Simulation summary

1. hydroxyl-covered anatase TiO₂(001) with a terminal OH density of 4.7 × 10¹⁴ cm⁻², Si atom (in C7H20NSi, which has no bond to the surface; bonded to 3 C and N) of reacted SiMe3(NEt2) (turned into C7H20NSi (with H from the slab, with no bond to the surface)), adsorbate coverage of 0.78 per nm²: PBEsol ΔSCF on r2SCAN+rVV10 geometries (remark: its lab check passed, but had no case like this; the real surface's full reconstruction is left out; other products may be lower) E_B(Si 2p3/2) (adsorbate-free surface E_vac = 0, calibrated to one experimental line) 107.21 eV
2. diamond-cubic germanium, Mg_Ge center, experimental lattice constant, charge state -2, T_d symmetry: RPBE (remark: the cell may be too small) Mg–Ge separation averaged over 4 neighbours of the defect's magnesium atom (64-site supercell, single-k-point sampling) 2.474 angstrom
3. wurtzite GaN (space group P63mc), Mn on Ga's site next to Sc on Ga's site, charge 0, spin 2, about Cs symmetry, nucleus: N with 3 Ga at 1.95 Å and 1 Mn at 2.04 Å, 2.04 Å from the atom with the most spin: HSE06 hybrid DFT ¹⁴N principal hyperfine coupling constant (smallest in magnitude) 2.90 MHz, intermediate-magnitude principal value of the ¹⁴N hyperfine tensor 3.83 MHz, largest-magnitude principal value of the ¹⁴N hyperfine tensor 5.54 MHz, core-polarization contribution to the ¹⁴N isotropic hyperfine coupling constant -0.56 MHz
4. cubic yttria, Zr_Y–Va_Y pair, charge -1, spin 1/2, on the Y site with 6 O at a mean 2.28 Å and the Y site with 6 O at a mean 2.28 Å, about C1 symmetry, nucleus: Zr with 6 O at 1.98 to 2.28 Å, part of the defect, 5.71 Å from the atom with the most spin: DD-PBE0 on HSE06 geometries (remark: this charge is never the stable one; the isotropic part is numerically unsure by about 3 MHz; the isotropic part lacks core polarization) a_iso(⁹¹Zr) 0.01 MHz
5. WF₆* + H* -> WF₅* + HF* on W (110): harmonic transition-state theory on rev-vdW-DF2 (remark: this method missed its lab check on barriers; only an estimate, as no saddle converged; further bonds break past the saddle) log10(k_rev/s⁻¹) at 300 °C, per site at unit coverages 2.8
6. clean monoclinic HfO₂(001) slab, surface Hf atom (bonded to 6 O, and to F of the adsorbate; 1.2 Å below the adsorbate-free surface's top heavy atom) beside intact adsorbed hexafluorobutadiene, adsorbate coverage of 0.95 per nm²: HSE06 ΔSCF on r2SCAN+rVV10 geometries (remark: its lab check passed, but had no case like this; the surface is metastable, as it has a lower form; its calibration, in a metal, may not carry over; at best metastable, as a reacted form is lower; a bond of the surface opens; less sure for a transition metal in a compound) E_B(Hf 4f7/2) (adsorbate-free surface E_vac = 0, calibrated to one experimental line) 22.39 eV
7. gas-phase protolysis Ir(cod)Cp + HCl → Ir(cod)Cl + CpH, cod: 1,5-cyclooctadiene: PBE0-D3(BJ)//ωB97X-D3(BJ) (remark: the same calculation in ωB97M-V missed its lab check on transition metals' reaction enthalpies) molar reaction enthalpy Δ_rH at T = 298 K 100.7 kJ/mol
8. pseudomorphic Al₀.₂₅Ga₀.₇₅As/GaAs(001), As atom (bonded to 1 Al at 2.42 Å and 3 Ga at 2.45 to 2.49 Å; 4.1 Å from the defect's centre; 4.9 Å into the Al0.25Ga0.75As from the interface) at Ga on As's site (charge -2; 5.0 Å into the Al0.25Ga0.75As from the interface) in a stack: HSE06 hybrid DFT (remark: one small model of the interface; the alloy is an ordered stand-in) IAO-derived net atomic charge q(As) in the ground state -0.15 e
9. adsorbed Al(CH₃)₂Cl → adsorbed Al(CH₃)₂ + adsorbed Cl on Al/Sc-terminated Al₃Sc(111) bearing 2.5 Me-amd ligands per nm², 2.03 nm² cell, Me-amd: N,N'-dimethylacetamidinate: RPBE//rev-vdW-DF2 (remark: the reactant is unbound in this method, so this means little) barrier height from the adsorbed reactant to the transition state 0.54 eV
10. bare Rh(111) surface, band of the Rh-O stretch of O bonded to C and Rh (one mode per cell) at the reacting site after the step CoCp(CO)2 → Co(C5H5)(CO)* + CO*, lateral cell size 1.0 nm²: r2SCAN+rVV10 (remark: not checked against measurements; the product may have lower forms) IR intensity per cell with the field normal to the surface 0.3 km/mol
11. N₂O on the bare In₀.₅Ga₀.₅As(110) surface, adsorbed without dissociation, 0.69/nm²: ωB97M-V//r2SCAN+rVV10 (remark: the same calculation in r2SCAN+rVV10 missed its lab check; the alloy is an ordered stand-in) adsorption energy (negative if bound) -0.36 eV
12. amorphous ternary oxide containing gallium and zinc in a mole ratio of 1 to 2, Zn atom (bonded to 4 O; 3.41 Å from the defect) at an O vacancy holding two H (charge +2; as one H on metal and a hydroxyl; the missing O was bonded to 1 Ga and 3 Zn; nearest metals Ga at 1.7 Å, Zn at 2.1 Å, Zn at 2.3 Å, Zn at 2.9 Å and Ga at 3.4 Å): r2SCAN meta-GGA (remark: such values missed their lab check; a learned potential made the glass) ⁶⁷Zn quadrupolar coupling constant C_Q 30.6 MHz, asymmetry η_Q of the quadrupole coupling tensor 0.77
13. cobalt (space group P6₃/mmc), stretched along [2-1-10], otherwise unconstrained: DFT (PBEsol) lateral strain in the [0001] direction at 1% elongation -0.2 %, lateral strain in the [0001] direction at 2.5% elongation -0.4 %, lateral strain in the [0001] direction at 5% elongation -0.8 %, lateral strain in the [0001] direction at 6.2% elongation -1.1 %, lateral strain in the [0001] direction at 7.5% elongation -1.3 %, lateral strain in the [0001] direction at 8.1% elongation -1.5 %
14. Cl_O defect in a-In-Ga-Zn-O with a cation ratio of In:Ga:Zn = 1:1:2, O site, pre-defect nearest-neighbor distances 1.94 Å (Zn), 2.00 Å (Zn), 2.12 Å (In), 2.14 Å (Ga): HISS (remark: a learned potential made the glass; not checked against measurements; one site in one model; includes a lasting rearrangement of the glass) Fermi level, counted upwards from the conduction band minimum, at which the ion takes two electrons and parts into a neutral O vacancy and a distant ion (charge +1) 0.02 eV
15. one O₂ molecule on free-standing 1L 1H-MoS₂ with a closest-spaced pair of S vacancies, one in the upper and one in the lower face: RPBE-D3(0) on r2SCAN+rVV10 geometries (remark: r2SCAN+rVV10 missed its lab check on the few such cases measured; the molecule can also react with the sheet) ΔE_ads in the physisorption well (negative when bound) -0.136 eV
16. rhodium silicide (space group P2₁3), freestanding NW (wire axis ∥ [100], D = 1.69 nm), Rh₄₁Si₄₁ per period, 82 atoms in total: r2SCAN meta-GGA (remark: not checked against measurements; partly reconstructed from the ideal cut) formation energy per atom relative to the parent bulk crystal at 0 K 0.337 eV/atom, excess energy per unit nominal surface area at 0 K 1.78 J/m²